Calculated properties

* LiRaBiTe3 in Cmcm: r2SCAN+rVV10 theoretical density 6.74 g/cm^3, energy above the convex hull of competing phases -16 meV/atom, cohesive energy 3.31 eV per atom
* CsGaF3 in Fm-3m: r2SCAN+rVV10 theoretical density 4.93 g/cm^3, energy above the convex hull of competing phases 86 meV/atom, cohesive energy 4.10 eV per atom
* tetragonal W$_{6}$Y$_{3}$Sr$_{4}$Ba$_{2}$N$_{18}$ in I4/mmm, #139: DFT-r2SCAN theoretical density 7.82 g/cm^3, energy above the convex hull of competing phases -3 meV/atom, cohesive energy 5.97 eV per atom, density of states at the Fermi level 0.11 per eV per atom
* CaSc2O4 in Cmcm: DFT-r2SCAN theoretical density 3.89 g/cm^3, energy above the convex hull of competing phases 16 meV/atom, cohesive energy 6.74 eV per atom [observed: CaSc2O4 (Pnma): density = 3.89 g/cm³]
* rhombohedral Ba$_{5}$P$_{3}$ in R-3m, #166, NM calculation: r2SCAN+rVV10 theoretical density 3.53 g/cm^3, cohesive energy 3.75 eV per atom, density of states at the Fermi level 0.72 per eV per atom
* monoclinic AlFe in P2$_{1}$/m, #11: DFT-r2SCAN theoretical density 5.41 g/cm^3, energy above the convex hull of competing phases 24 meV/atom, cohesive energy 4.35 eV per atom, density of states at the Fermi level 0.53 per eV per atom [observed: AlFe (Pm-3m): density = 5.56 g/cm³]
* K3SnBS5 in P21/m: r2SCAN+rVV10 theoretical density 2.48 g/cm^3, energy above the convex hull of competing phases 44 meV/atom, cohesive energy 3.82 eV per atom
* tetragonal CdS$_{2}$ in P-42$_{1}$m, #113: DFT-r2SCAN theoretical density 4.36 g/cm^3, energy above the convex hull of competing phases 138 meV/atom, cohesive energy 2.73 eV per atom